DFT results

Crystal; Space group; Method; Remark; Result; observed
intermetallic Ca2MnAl3; P63/mmc, hexagonal; r2SCAN; -; "maximum magnetic moment on an individual atom 3.79 μB; saturation magnetization 0.00 T; absolute value of the spin polarization at EF 0.00 %; lowest energy among non-FM spin configurations, referenced to FM -72 meV per magnetic atom"; -
Ni2NbO5; P1; r2SCAN+U; the magnetic order is undecided; "maximum magnetic moment on an individual atom 1.61 μB; saturation magnetization 0.00 T; lowest energy among non-FM spin configurations, referenced to FM -1 meV per magnetic atom"; -
platinum titanium telluride PtTiTe4; P2/m, monoclinic; r2SCAN; the magnetic order is undecided; "maximum magnetic moment on an individual atom 0.11 μB; saturation magnetization 0.01 T; absolute value of the spin polarization at EF 40 %; lowest energy among non-FM spin configurations, referenced to FM 0.1 meV per magnetic atom"; -
silver ruthenium sulfide AgRuS3; P3m1, trigonal; r2SCAN+rVV10; the magnetic order is undecided; "maximum magnetic moment on an individual atom 0.20 μB; saturation magnetization 0.00 T; absolute value of the spin polarization at EF 0.00 %; lowest energy among non-FM spin configurations, referenced to FM -1 meV per magnetic atom"; -
silver ruthenium tantalum oxide AgRuTaO5; P21/c, monoclinic; r2SCAN; -; maximum magnetic moment on an individual atom 1.16 μB; -
intermetallic NiPd2; Immm, orthorhombic; r2SCAN; -; "maximum magnetic moment on an individual atom 1.13 μB; saturation magnetization 0.45 T; absolute value of the spin polarization at EF 68 %; lowest energy among non-FM spin configurations, referenced to FM 61 meV per magnetic atom"; -
intermetallic CaLa3Mg5; P4/nmm, tetragonal; r2SCAN; the magnetic order is undecided; "maximum magnetic moment on an individual atom 0.13 μB; saturation magnetization 0.00 T; absolute value of the spin polarization at EF 1 %; lowest energy among non-FM spin configurations, referenced to FM 2 meV per magnetic atom"; -
U2NiIr3; P63/mmc; r2SCAN; -; "maximum magnetic moment on an individual atom 1.88 μB; saturation magnetization 0.42 T; absolute value of the spin polarization at EF 25 %; lowest energy among non-FM spin configurations, referenced to FM 31 meV per magnetic atom"; -
MnRuO3(SO4); P-3, trigonal; HSE06+D3; the magnetic order is undecided; "maximum magnetic moment on an individual atom 2.51 μB; saturation magnetization 0.11 T"; -
intermetallic ScMgNi5; R3m, rhombohedral; r2SCAN; the magnetic order is undecided; "maximum magnetic moment on an individual atom 0.45 μB; saturation magnetization 0.15 T; absolute value of the spin polarization at EF 36 %"; -
magnesium ruthenium oxide MgRu2O5; P-1, triclinic; r2SCAN; -; "maximum magnetic moment on an individual atom 1.09 μB; saturation magnetization 0.00 T"; -
MnPtCu; Pmm2; r2SCAN; the magnetic order is undecided; "maximum magnetic moment on an individual atom 4.02 μB; saturation magnetization 0.00 T; absolute value of the spin polarization at EF 0.00 %; lowest energy among non-FM spin configurations, referenced to FM -180 meV per magnetic atom"; -
MoFe3Al6Si2; C222; r2SCAN; -; "maximum magnetic moment on an individual atom 1.65 μB; saturation magnetization 0.00 T"; -
ruthenium technetium oxide RuTcO4; P21, monoclinic; r2SCAN; -; "maximum magnetic moment on an individual atom 0.89 μB; saturation magnetization 0.00 T; lowest energy among non-FM spin configurations, referenced to FM -24 meV per magnetic atom"; -
copper magnesium chromium telluride CuMgCrTe3; P-31m, trigonal; r2SCAN+rVV10; -; "maximum magnetic moment on an individual atom 3.24 μB; saturation magnetization 0.00 T; lowest energy among non-FM spin configurations, referenced to FM -2 meV per magnetic atom"; -
K2ReCl2F4; P-1, triclinic; r2SCAN+rVV10; -; "maximum magnetic moment on an individual atom 1.40 μB; saturation magnetization 0.00 T; lowest energy among non-FM spin configurations, referenced to FM -1 meV per magnetic atom"; -
lithium nickel iron oxide Li2NiFe2O5; C2/m, monoclinic; r2SCAN+U; -; "maximum magnetic moment on an individual atom 3.85 μB; saturation magnetization 0.12 T; absolute value of the spin polarization at EF 72 %; lowest energy among non-FM spin configurations, referenced to FM -66 meV per magnetic atom"; -
intermetallic MgHfZn2; R3m, rhombohedral; r2SCAN; the magnetic order is undecided; "maximum magnetic moment on an individual atom 0.61 μB; saturation magnetization 0.10 T; absolute value of the spin polarization at EF 17 %; lowest energy among non-FM spin configurations, referenced to FM 0.0 meV per magnetic atom"; -
CoBSe3; C2/m, monoclinic; r2SCAN+rVV10; -; "maximum magnetic moment on an individual atom 0.56 μB; saturation magnetization 0.05 T; absolute value of the spin polarization at EF 40 %; lowest energy among non-FM spin configurations, referenced to FM 13 meV per magnetic atom"; -
strontium indium ruthenium oxide SrInRuO5; Pna21, orthorhombic; r2SCAN; -; "maximum magnetic moment on an individual atom 1.42 μB; saturation magnetization 0.00 T; lowest energy among non-FM spin configurations, referenced to FM -17 meV per magnetic atom"; -
cesium copper zinc fluoride CsCuZnF6; Cm, monoclinic; r2SCAN+U; -; "maximum magnetic moment on an individual atom 1.19 μB; saturation magnetization 0.00 T; lowest energy among non-FM spin configurations, referenced to FM -51 meV per magnetic atom"; -
intermetallic CrCu11; P2/c, monoclinic; r2SCAN; -; "maximum magnetic moment on an individual atom 2.79 μB; saturation magnetization 0.00 T; absolute value of the spin polarization at EF 0.00 %; lowest energy among non-FM spin configurations, referenced to FM -532 meV per magnetic atom"; -
LiFe2SbO6; Cmc21, orthorhombic; r2SCAN+U; -; "maximum magnetic moment on an individual atom 3.94 μB; saturation magnetization 0.00 T; lowest energy among non-FM spin configurations, referenced to FM -20 meV per magnetic atom"; -
gadolinium copper oxide GdCu3O3; P2221, orthorhombic; r2SCAN; -; "maximum magnetic moment on an individual atom 6.86 μB; saturation magnetization 0.00 T; lowest energy among non-FM spin configurations, referenced to FM -5 meV per magnetic atom"; -
intermetallic Mn2Ga3; P4/mmm, tetragonal; r2SCAN; -; "maximum magnetic moment on an individual atom 3.37 μB; saturation magnetization 0.00 T; absolute value of the spin polarization at EF 0.00 %; lowest energy among non-FM spin configurations, referenced to FM -45 meV per magnetic atom"; -
VBS3; R-3; r2SCAN+rVV10; the magnetic order is undecided; "maximum magnetic moment on an individual atom 1.67 μB; saturation magnetization 0.00 T"; -
nickel palladium oxide NiPd2O5; P-1, triclinic; r2SCAN+U; -; "maximum magnetic moment on an individual atom 1.65 μB; saturation magnetization 0.00 T; lowest energy among non-FM spin configurations, referenced to FM -6 meV per magnetic atom"; -
Cr2Ge3O10; Cm, monoclinic; r2SCAN+U+rVV10; -; "maximum magnetic moment on an individual atom 1.86 μB; saturation magnetization 0.33 T; lowest energy among non-FM spin configurations, referenced to FM 8 meV per magnetic atom"; -
copper vanadium fluoride CuVF4; Immm, orthorhombic; r2SCAN+U; the magnetic order is undecided; "maximum magnetic moment on an individual atom 1.89 μB; saturation magnetization 0.50 T; absolute value of the spin polarization at EF 29 %; lowest energy among non-FM spin configurations, referenced to FM 1 meV per magnetic atom"; -
Fe2O3; P1; r2SCAN+U; -; "maximum magnetic moment on an individual atom 3.99 μB; saturation magnetization 0.96 T; lowest energy among non-FM spin configurations, referenced to FM -175 meV per magnetic atom"; "Fe2O3 (maghemite): saturation magnetisation = 0.52 T; Fe2O3 (α, corundum, R-3c): ordered moment = 5 μB (for Fe)"
Cr2SiO4; Fddd, orthorhombic; r2SCAN+U+rVV10; -; "maximum magnetic moment on an individual atom 2.98 μB; saturation magnetization 0.00 T; lowest energy among non-FM spin configurations, referenced to FM -154 meV per magnetic atom"; -
Ga2RuO6; P321; r2SCAN; -; "maximum magnetic moment on an individual atom 0.96 μB; saturation magnetization 0.02 T; absolute value of the spin polarization at EF 23 %; lowest energy among non-FM spin configurations, referenced to FM -24 meV per magnetic atom"; -